optB88-vdW predicts that ordered Sc0.5Al0.5N (space group R-3m) (ε_[11-20] = +1%, uniaxial) has a volume of 10.0 Å³ per atom.